Simulation summary

O-for-Se substitution in a freestanding 2H-phase WSe₂ monolayer | r2SCAN+rVV10 | equilibrium charge state at midgap: 0.00 e